Eu2MnH6 (#225) by DFT (r2SCAN) → atomic volume 11 Å^3/atom
Ta3GeB (Cmcm) by DFT (r2SCAN) → elastic constant C11 347 GPa, elastic constant C12 193 GPa, elastic constant C13 125 GPa, elastic constant C22 285 GPa, elastic constant C23 160 GPa, elastic constant C33 428 GPa
Pd3Pt (#65) by DFT (r2SCAN) → incompressibility 204 GPa
Hf2ZrRu5B2 (#127), 99Ru Mössbauer resonance by DFT (r2SCAN) → mean isomer shift δ with respect to metallic ruthenium -0.17 mm/s
MgHf3Zr4N8 (#166) by DFT (r2SCAN) → optical absorption per unit volume of a small spherical particle in water between 400 and 700 nm 53 μm²/μm³, optical absorption per unit volume of a small spherical particle in water between 700 and 1350 nm 2.2 μm²/μm³
ordered Sc3PTe1.5Se0.5 (#12) by DFT (r2SCAN) → colour parameter L* 61, redness (a*) 4, b* (CIELAB color) 1, colour coordinate C* (CIELAB) 4
V2WMn (P4/mmm) by DFT (r2SCAN) → Neel temperature 1610 K, mean-field critical temperature 2230 K, Weiss temperature -2980 K, magnon bandwidth 795 meV, max. magnon speed 210 km/s, velocity of the slowest spin waves 130 km/s
C11H12N2O9 (P-1) by r2SCAN+rVV10 → electron effective mass for density of states calculations 9.1 m_e, effective density of states in the conduction band at 300 K 6.9e+20 per cm³, energy difference between the first and second conduction bands 0.13 eV, hole effective mass m_p* 15 m_e, m*_DOS,h 11 m_e, effective DOS N_v (T = 300 K) 9.1e+20 per cm³